Simulation summary

Within TASK, cubic BaNbO₃ is found to have a spectral reflectance at 589 nm of 76.42 %, a RI at 589 nm of 0.127, an optical extinction coefficient at a wavelength of 589 nm of 0.938, a RI at 193 nm of 2.361 and an optical extinction coefficient at a wavelength of 193 nm of 1.294.